Computed values

aqueous [VO(NO3)(H2O)4]⁺ ion, distorted octahedral, doublet, ligand bound by 1 O; ligand, in any protonation state: nitrate
functional: ωB97M-V/SMD//B3LYP-D4 with no outer waters
Wiberg bond order from V to the ligand's O: 0.39
Wiberg bond order from V to oxo: 2.16
lowest Wiberg bond order from V to water: 0.17
highest Wiberg bond order from V to water: 0.36